DFT results

| Crystal | Space group | Case | Method | Remark | Result |
|---|---|---|---|---|---|
| Zn$_{2}$CdSnO$_{4}$ | Imm2 | - | evGW0@r2SCAN | - | calculated smallest valence-to-conduction band gap at the same k-point 2.354 eV |
| ZrS$_{2}$ | P6$_{3}$mc | - | rev-vdW-DF2 | - | electron effective mass 0.66 mₑ |
| NiTa$_{2}$Se$_{6}$ | C2/m | at 2 GPa | r2SCAN+rVV10 | - | first-shell Ni bond distance (max.) 2.322 Å; change in cell volume -4.758 % |
| Ba$_{2}$IrO$_{4}$ | I4/mmm | ε$_{biax}$ = -1% in the (001) plane | r2SCAN | - | V/N 15.1 Å^3/atom |
| MoPd3Te2Se6 | P1 | - | PET-OMAD-S (machine-learned potential) | - | ΔH$_{f}$ -0.30 eV per atom |
| Ge4SSe3 | Pm | +2% uniaxial strain along [010], other dimensions held | GW (G0W0 from PBE) | - | calculated smallest valence-to-conduction band gap at the same k-point 1.519 eV |
| monoclinic C5H5ClIAs | P21/m | - | r2SCAN+D3(BJ)-ATM | - | electron effective mass 1.68 mₑ |
| Hf$_{3}$ZrSi$_{2}$Te$_{2}$ | P3m1 | - | rSCAN | doubtful: it includes the strain energy of another functional's geometry | ΔH$_{f}$ -0.87 eV per atom |